First-principles data

A15 Nb3Si (space group Pm-3n), +2.4% strain applied along the [001] axis by GGA-PBEsol (remark: doubtful) => total energy per atom referenced to zero strain 6.325 meV atom⁻¹
Cu1 Ir1 Nb1 Ru1 (space group Pmmm), (001) in-plane biaxial strain of -1.2% by PET-OMAD-S (machine-learned potential) => total energy per atom referenced to zero strain 3.646 meV atom⁻¹, mean in-plane normal stress in the tension-positive convention -3.797 GPa
Zr2Zn3Al3 (space group Pmmm), +1.5% biaxial strain in the (100) plane, other dimensions held by PET-MAD-S 1.6 (machine-learned potential) => total energy per atom referenced to zero strain 5.199 meV atom⁻¹, mean in-plane normal stress in the tension-positive convention 3.187 GPa
willemite-II Si3N4, +1.5% biaxial strain parallel to (001), zero out-of-plane strain by r²SCAN => total energy per atom referenced to zero strain 7.486 meV atom⁻¹, mean in-plane normal stress in the tension-positive convention 8.744 GPa
Ir1 Ni5 (space group P-62m), (0001) in-plane biaxial strain of -0.75% by MACE-MPA-0 (machine-learned potential) => total energy per atom referenced to zero strain 1.951 meV atom⁻¹, mean in-plane normal stress in the tension-positive convention -3.659 GPa
wurtzite CdSe (space group P63mc), +6.75% shear strain between [0001] and [11-20] by MACE-MPA-0 (machine-learned potential) => total energy per atom referenced to zero strain 4.855 meV atom⁻¹, shear component of the stress tensor 0.764 GPa
ordered Mg0.5Hg0.5PbAs2 (space group I-4), (001) in-plane biaxial strain of +1% by GGA-PBEsol => total energy per atom referenced to zero strain 0.922 meV atom⁻¹, mean in-plane normal stress in the tension-positive convention 0.516 GPa
Se1 V1 (space group P63/mmc), +2.4% biaxial strain parallel to (10-10), zero out-of-plane strain by r²SCAN (remark: not the ground state; doubtful) => total energy per atom referenced to zero strain 12.38 meV atom⁻¹
C5H4N2Se2 (space group P21/m), (010) in-plane biaxial strain of +2% by r2SCAN+D3(BJ) => total energy per atom referenced to zero strain 1.703 meV atom⁻¹, mean in-plane normal stress in the tension-positive convention 1.058 GPa
PtCu5Al4 (space group P3m1), -2.4% biaxial strain in the (0001) plane by EAM (force field) => total energy per atom referenced to zero strain 8.881 meV atom⁻¹, mean in-plane normal stress in the tension-positive convention -4.329 GPa
Ga4AlAsP4 (space group Imm2), +6.75% shear strain between [100] and [010] by GFN1-xTB (tight binding) => total energy per atom referenced to zero strain 8.318 meV atom⁻¹, shear component of the stress tensor 1.765 GPa
InNbO4 (space group P2/c), +2% biaxial strain in the (001) plane, other dimensions held by PET-MAD-S 1.6 (machine-learned potential) => total energy per atom referenced to zero strain 11.00 meV atom⁻¹, mean in-plane normal stress in the tension-positive convention 6.961 GPa